## substitutional Nb on the B site (Nb_B) in freestanding monolayer h-BN
HSE06 results
remark: such sites, shapes and spins missed their lab check
M$_{tot}$ (spin only, q = 0): 2 μ_B
nearest-neighbour Nb–N distance in charge state 0: 1.96 Å
net atomic charge of Nb from Bader analysis, charge state 0: 1.62 e
M$_{tot}$ (spin only, q = -1): 3 μ_B
nearest-neighbour Nb–N distance in charge state -1: 2.03 Å
net atomic charge of Nb from Bader analysis, charge state -1: 1.09 e

## amorphous SiO2 with 4.1 OH per nm², surface O atom (bonded to Si, and to Hf of the adsorbate; level with the adsorbate-free surface's top heavy atom) beside the adsorbed product of the step (O)2HfCl2* + H2O → (O)2HfCl(OH)* + HCl (earlier: HfCl4 binds at O-H and loses Cl as HCl, then the grafted group loses Cl as HCl to another O-H), coverage 0.69 per nm²
r²SCAN on r²SCAN+rVV10 geometries results
remark: one small patch, and a learned potential made the glass; the surface is metastable, as it has a lower form; the product may have lower forms
Bader effective charge of oxygen in the ground state: -1.44 e
final-state partial charge on O from Bader analysis, including the charge of the core hole: -0.81 e

## bare NiSi(010), in the setting Pnma, whose b is the shortest axis, Cl atom (in Cl4Si2; bonded to Si, and to Ni of the surface) of reacted Si2Cl6 (split into Cl4Si2 (on Ni and Si) and 2 × Cl (on Si)), coverage 0.89 per nm²
RPBE ΔSCF on r²SCAN+rVV10 geometries results
remark: its lab check passed, but had no case like this; the thin slab distorts; the surface is metastable, as it has a lower form; other products may be lower
Cl 2p3/2 binding energy (referenced to the Fermi level, calibrated to one measured line): 199.04 eV

## Ba$_2$NaO [Cmme, no. 67], geometry optimized at the r²SCAN level, axis convention a < c < b
r²SCAN with spin–orbit coupling + Boltzmann transport with a constant mean free path results
remark: not checked against measurements; without dispersion, so weakly bound layers or chains may lie too far apart
relative resistivity change in a transverse magnetic field (orbital effect, averaged over three axes, B times mean free path of 100 T nm): 1.9 %
relative resistivity change in a transverse magnetic field (orbital effect, averaged over three axes, B times mean free path of 1000 T nm): 47 %
longitudinal Lorentz-force magnetoresistance Δρ/ρ$_0$ (three-axis mean, B × mean free path = 100 T nm): 0.76 %
longitudinal Lorentz-force magnetoresistance Δρ/ρ$_0$ (three-axis mean, B × mean free path = 1000 T nm): 17 %

## diamond cubic Si [Fd$\bar{3}$m, no. 227], complex formed by a S substitutional and Ni in an interstitial position, spin-polarized, total moment 0 μB at charge state +2 and 1 μB at charge state +1
HISS results
remark: such barriers missed their lab check, and real ones can be far lower
classical hole capture barrier at charge +1 from the configuration coordinate diagram: 0.09 eV
Marcus barrier for valence-band hole capture by the +1 charge state: 0.24 eV

## Hf(NH3)CpCl adsorbed on Hf/N-terminated HfN(100)
rev-vdW-DF2 results
remark: the program warned about an electronic state
net adsorbate charge (Bader partitioning of the electron density): -0.15 e
work function shift on adsorption at 1 adsorbate per 1.03 nm²: -0.10 eV
highest adsorbate normal-mode frequency (harmonic approximation): 3436 cm-1

## clean copper (111) surface, reaction [C5H4N]* + Ru(dmbd)(CO)3 → [C5H4N]Ru(dmbd)(CO)2* + CO (Ru(dmbd)(CO)3 = tricarbonyl(2,3-dimethylbutadiene)ruthenium) at a full inhibitor layer of pyridine (bound by pyridine → C5H4N* + ½ H2; 4.7 per nm²), 1.48 nm² supercell, gas pressure 10 Pa
transition-state theory on rev-vdW-DF2//r²SCAN+rVV10 results
remark: not checked against measurements; from a constrained structure, not a true saddle; the final products' energy is unknown; with estimated vibrations
common logarithm of the net per-site reaction rate in s⁻¹ at 150 °C, competition from other reactions ignored: -34.0
common logarithm of the net per-site reaction rate in s⁻¹ at 250 °C, competition from other reactions ignored: -28.2
common logarithm of the net per-site reaction rate in s⁻¹ at 350 °C, competition from other reactions ignored: -24.2

## 4H-SiC [P63mc], Ti on Si's site next to a vacancy of Si, 4H polytype, charge -2, spin 1, on the hexagonal site of Si and the quasi-cubic site of Si, about Cs symmetry, nucleus: Ti with 4 C at 1.85 to 2.10 Å, part of the defect, 4.4 Å from the atom with the most spin
HSE06 results
remark: transition-metal guests' couplings missed their lab check
smallest-magnitude principal value of the ⁴⁷Ti hyperfine tensor: 0.03 MHz
⁴⁷Ti hyperfine matrix eigenvalue with the second-largest absolute value: 0.10 MHz
principal titanium-47 hyperfine parameter of greatest magnitude: 0.33 MHz
core contribution to A$_{iso}$(⁴⁷Ti): -0.20 MHz

## F-covered monoclinic HfO$_2$($\bar{1}$11), 18.3 F atoms/nm², reaction Hf* + 4 F* + 2 CH3COOH(g) → Hf vacancy + HfF2(CH3COO)2(g) + 2 HF(g) at a top Hf atom (originally bonded to already come out onto the surface, 6.3 Å from its site, and has 6 F), 1.31 nm² cell of a rebuilt version of the surface
r²SCAN+rVV10 results
remark: this method missed its lab check on which materials etch; the surface has many rebuilt forms, and lower ones may exist; the surface is metastable, as it has a lower form
ΔE$_{rxn}$ per atom removed (overall reaction): 2.92 eV

## fluorinated α-Al$_2$O$_3$(0001), θ(F) = 15.3 nm⁻², reaction Al* + 3 F* + Al(CH3)3(g) → Al vacancy + AlF2(CH3)(g) + AlF(CH3)2(g) at a top Al atom (originally bonded to 3 O and 3 F), 1.37 nm^2 surface supercell
RPBE//r²SCAN+rVV10 results
remark: r2SCAN+rVV10 missed its lab check on which materials etch
ΔE$_{rxn}$ per atom removed (overall reaction): 2.02 eV

## amorphous In-Ga-Zn oxide (In:Ga:Zn = 3:1:1), O atom (bonded to 3 In and 1 Zn; 3.03 Å from the defect) at an O vacancy holding one H (charge -1; as H on metal; the missing O was bonded to 3 In; nearest metals In at 1.8 Å, In at 2.0 Å, In at 2.5 Å, Zn at 2.6 Å and In at 3.6 Å)
r2SCAN results
remark: not checked against measurements; a learned potential made the glass; metals trap two of the electrons, and in HSE06 such forms are almost never as stable as charge +1; without the cell's charged background, about 0.2 eV higher per unit of positive charge; with the core hole its sign may differ
O 1s binding energy shift in the initial-state approximation, relative to the O mean in the pristine film: -0.73 eV
O 1s binding energy shift in the initial-state approximation, relative to the same atom without the defect: 0.00 eV

## lanthanum- and fluorine-doped HfO$_2$ in the nonpolar Pbcn o-phase (3.12% of cation sites and 1.56% of anion sites, respectively), zero pressure, one Hf$_{31}$LaO$_{63}$F SQS
r²SCAN+rVV10 results
remark: not checked against measurements
ΔE vs. Pca2_1: 61.6 meV per formula unit